First-principles data

compound & space group & case & theory & remark & result \\
\hline
diamond cubic Si & #227 & complex of substitutional As and the N interstitial, charge +1, spin 1/2, about C1 symmetry, nucleus: Si with 4 Si at 2.37 to 2.46 Å, 3.3 Å from the atom with the most spin & PBEsol on HSE06 geometries & this charge is never the stable one & net spin on the atom (in its Voronoi cell) 0.052 electrons \\
WSi2 & #139 & Au diffusion via vacancies, substitutional on the W site, paired with a W vacancy, chemical potentials limited by the elemental phases or spontaneous vacancy formation, competing compounds neglected & r2SCAN & this method missed its lab check; may not be converged with the cell's size; an upper bound; diffusion in real samples may be far faster & activation energy of diffusion with equilibrium vacancies (W-rich) 9.73 eV; activation energy of diffusion with equilibrium vacancies (Si-rich) 8.80 eV \\
monoclinic HfO2 & - & S-on-O substitution, lowest-energy structure taken separately for each charge & HSE06 & not checked against measurements & transition level above valence band (+2/0) 2.04 eV; pressure coefficient of the transition level's height above the valence band (+2/0) -9 meV/GPa; pressure coefficient of the transition level's depth below the conduction band (+2/0) 9 meV/GPa \\
SiO2 in a low-density amorphous state & - & reaction Si-O + H2O → Si-OH + H-O of one molecule with one Si-O bond, breaking one 1.63 Å bond, chosen for its low saddle-point energy, between an attacked Si with 4 O ligands and a leaving O linking 2 Si at an angle of 125° & PBE0-D3(BJ) on r2SCAN+rVV10 geometries & the same calculation in r2SCAN+rVV10 missed its lab check on reaction energies; the glass is a bond-switching model & reaction energy (from the free gas and the empty glass, negative if favourable) -0.22 eV \\
gas-phase dissociative ionization e⁻ + i-C3F7OCH3 → CH3OC(CF3)2⁺ + F + 2 e⁻ & - & parent molecule: heptafluoroisopropyl methyl ether & ωB97M-V//ωB97X-D3(BJ) & - & thermochemical threshold energy at 0 K 12.83 eV \\
Au on Pt's site beside a vacancy of Se in free-standing monolayer 1T-PtSe2 & - & - & rev-vdW-DF2 & depends on the cell's size; not checked against measurements & formation energy when neutral (from fcc Au, fcc Pt and solid Se) 2.78 eV \\
O_i defect in an MIM stack, Ru(0001)/a-Al2O3/Ru(0001) & - & 1.4 Å from the outermost atomic plane of the electrode at interface 1, 10.5×10¹³ cm⁻² & HSE06 & one site in one model; includes a wider rearrangement of the stack; run without spin; not checked against measurements & formation energy at the electrode's Fermi level (against O2 molecules) -3.03 eV \\
reaction CuI* + Si(CH3)3* → Cu* + SiI(CH3)3* on Cu(111) & - & - & optB88-vdW//rev-vdW-DF2 & the same calculation in rev-vdW-DF2 missed its lab check; close to its periodic image, so may depend on the cell's size; the saddle is only one stage's, and another may be higher; DFT didn't follow the whole path & activation barrier from the separately adsorbed reactants 1.34 eV \\
wurtzite GaN & P63mc & interstitial N next to interstitial N, in its lowest form at each charge & r2SCAN & not checked against measurements & transition level above valence band (+2/+1) 1.28 eV; pressure coefficient of the transition level's height above the valence band (+2/+1) -9 meV/GPa; pressure coefficient of the transition level's depth below the conduction band (+2/+1) 45 meV/GPa \\
anatase (TiO2) & - & Ga-on-Ti substitution & DD-RSH-CAM & this method missed its lab check & transition level above valence band (+3/+2) 0.92 eV; transition level below conduction band (+3/+2) 3.74 eV \\
wurtzite-type Zn0.67Mg0.33O containing Ga at 12.5% of cation sites and charge-balancing cation vacancies at 6.25% of cation sites & - & no applied stress, one quasirandom Zn23Mg16Ga6O48 supercell, lowest-energy route found for polarity inversion of 48 f.u., path unconstrained & HSE06 on r2SCAN+rVV10 geometries & not checked against measurements & switching barrier 17.8 meV per formula unit \\
gaseous In(SiH3)2⁺ & - & cation of: bis(silyl)indium & ωB97M-V//ωB97X-D3(BJ) & - & ground-state spin multiplicity 1 \\
a-Al2O3 (7.2 OH/nm²) & - & reaction MoOF4 → MoOF3* + F* at a full inhibitor layer of (dimethylamino)trimethylsilane (bound by SiMe3(NMe2) + H* → SiC3H9* + C2H7N; 2.7 per nm²), less one molecule per cell,, 1.11 nm² supercell & HSE06-D3(BJ)//r2SCAN+rVV10 & not checked against measurements; one patch of a glass that a learned potential made; the slab has a lower form & reaction energy (from the separated reactants to the adsorbed products) -1.05 eV \\
amorphous InGaZnO4 of low density (5.53 g/cm³) & - & O atom (neighbours Zn at 1.95 Å (which has 3 O), Zn at 2.06 Å (4 O), In at 2.14 Å (6 O), In at 2.14 Å (5 O); 2.73 Å from the defect) at an O vacancy (charge +1; the missing O was bonded to 2 In, 1 Ga and 1 Zn; nearest metals Ga at 1.7 Å, Zn at 2.0 Å, In at 2.5 Å, In at 2.9 Å and Ga at 3.2 Å) & r2SCAN & a learned potential made the glass; this form is never the stable one in HSE06 & net s spin on the atom (in its PAW sphere) 0.006 electrons; net p spin on the atom (in its PAW sphere) 0.046 electrons \\
Si2H6 on O-precovered Ru(0001) (quarter monolayer, hcp hollows, 2×2 periodicity) & - & coverage 0.99 per nm², reacted: split into 2 × SiH2 (on O and Ru) and 2 × H (on Ru), 2 Si-H and 1 Si-Si bonds opened & r2SCAN+rVV10 & some Bader basins are ill defined & net Bader charge on the adsorbate's original atoms 1.81 e \\
hydrogenated a-SiCN containing 39 atom % H (Si36N22C28H54 supercell) & - & reaction Si-H + CH3OH → Si-OCH3 + H2 of one molecule with one Si-H bond, one representative 1.49 Å bond, attacked Si coordinated by 2 H and 2 C, leaving H by 1 Si & PBE0-D3(BJ) on r2SCAN+rVV10 geometries & barely checked against measurements; the glass is a bond-switching model; probably about 0.2 eV too low, to judge by coupled cluster on molecules & transition-state energy (relative to the free gas and the empty glass) 1.41 eV; activation barrier (from the molecule's lowest state beside the bond) 1.94 eV \\
the gas-phase dissociative ionization e⁻ + SiF(NH3) → Si(NH3)⁺ + F + 2 e⁻ & - & - & ωB97M-V//ωB97X-D3(BJ) & not checked against measurements & thermochemical threshold energy at 0 K 12.24 eV \\
bare β-Si3N4(0001) & - & surface Si atom (bonded to 3 N, and to F of the adsorbate; 0.2 Å below the adsorbate-free surface's top heavy atom) beside reacted HF (split into F (on Si) and H (on N)), coverage 0.67 per nm² & r2SCAN ΔSCF on r2SCAN+rVV10 geometries & its lab check passed, but had no case like this; the surface is metastable, as it has a lower form; other products may be lower & core-level Si 2p3/2 binding energy (from the vacuum level of the adsorbate-free surface, calibrated to one measured line) 107.81 eV; core-level Si 2p3/2 binding-energy shift (relative to the substrate's own line) 1.00 eV; initial-state part of the Si 2p3/2 shift (relative to the substrate's own line) 0.56 eV; final-state (screening) part of the Si 2p3/2 shift (relative to the substrate's own line) 0.44 eV \\
Mg substituting for Zn at the 180° domain wall on (21-30) in wurtzite ZnO & - & kinked IDB*, kink spacing 2½ cells, migrating by kink motion, charge state 0, one defect per 89 Å² of wall & LDA on r2SCAN+rVV10 geometries & not checked against measurements & barrier for the wall to step through the defect (easier direction) 0.523 eV; barrier for the wall to step through the defect (harder direction) 0.524 eV; highest overall climb for the wall to pass the defect (easier direction) 0.537 eV; highest overall climb for the wall to pass the defect (harder direction) 0.538 eV; barrier for the same area of wall without the defect 0.524 eV \\
3C-SiC & - & Mo-on-C substitution, defect charge +2, Mo relaxes away from the ideal site & r2SCAN + T-matrix & not checked against measurements; the defect's scattering is probably a little low; a weak resonance can come from the cell's size & resonant phonon-scattering frequency 3.7 THz \\
elementary step AlH(CH3)2Cl* + RhCl2* → AlH(CH3)Cl* + Rh(CH3)Cl2* on Al/Rh-terminated RhAl(110) & - & - & rev-vdW-DF2 & this method puts whole depositions too far uphill; a bond is so stretched that an adsorbate may be little more than its pieces & reaction energy (each species adsorbed separately) 0.10 eV \\
H atom transfer from adsorbed C2H5 to the Al-terminated RuAl(100) surface, leaving CH3CH* & - & - & r2SCAN+rVV10//rev-vdW-DF2 & not checked against measurements & reaction energy (each species adsorbed separately) 1.10 eV \\
Ni3Si & #221 & Si vacancy & RPBE & the same calculation in r2SCAN missed its lab check on diffusion in compounds; uses lower magnetic states in which it wasn't relaxed & migration barrier 1.98 eV; activation energy of diffusion, formation plus migration (stoichiometric crystal at 300 °C) 3.92 eV \\
silyl-transfer reaction SiH2I2 + SiH4 → SiH3SiHI2 + H2 in the gas phase & - & - & transition-state theory with Eckart tunneling on PW6B95-D3(BJ)//ωB97X-D3(BJ) & not checked against measurements & log10 of the rate constant in cm³ molecule⁻¹ s⁻¹ (100 °C, high-pressure limit) -48.3; log10 of the rate constant in cm³ molecule⁻¹ s⁻¹ (200 °C, high-pressure limit) -40.9; log10 of the rate constant in cm³ molecule⁻¹ s⁻¹ (300 °C, high-pressure limit) -36.0; log10 of the rate constant in cm³ molecule⁻¹ s⁻¹ (400 °C, high-pressure limit) -32.5 \\